According to HSE06, Mg on Al's site next to Mg on Al's site in alpha-Al2O3 (R-3c) (charge +1, spin 3/2, about C1 symmetry, nucleus: O with 3 Al at 1.86 to 2.19 Å and 1 Mg at 1.97 Å, 2.95 Å from the atom with the most spin) (remark: the ground state is unsure) has a Fermi contact hyperfine coupling a_iso of ¹⁷O of -13.5 MHz, an axial component of the ¹⁷O hyperfine tensor, (A∥ − A_iso)/2 of -35.8 MHz, an eQV_zz/h at the ¹⁷O nucleus of -12.4 MHz, a η of 0.14, a spin density integrated over the atom's Voronoi cell of 0.681 electrons and a s contribution to the site's PAW-sphere spin magnetisation of 0.010 electrons.
At the HSE06 level, a Hg atom occupying a Hf lattice site (HgHf) in monoclinic HfO2 (charge -1, spin 1/2, about C1 symmetry, nucleus: O with 2 Hf at 2.06 to 2.08 Å and 1 Hg at 2.21 Å, with the most spin) shows a Fermi contact hyperfine coupling a_iso of ¹⁷O of -51.0 MHz, an axial component of the ¹⁷O hyperfine tensor, (A∥ − A_iso)/2 of -60.8 MHz, an eQV_zz/h at the ¹⁷O nucleus of -8.03 MHz, a η of 0.39, a spin density integrated over the atom's Voronoi cell of 0.371 electrons and a s contribution to the site's PAW-sphere spin magnetisation of 0.009 electrons.